Simulation summary

* CaNiSi<sub>2</sub> (Cmcm, orthorhombic): r2SCAN, for the best-conducting or the mean polarisation energy of the lowest plasmon for the best-conducting or the mean polarisation 16.01 eV
* CsRbAu (Cmcm, orthorhombic): r2SCAN, for the best-conducting or the mean polarisation energy of the lowest plasmon for the best-conducting or the mean polarisation 1.60 eV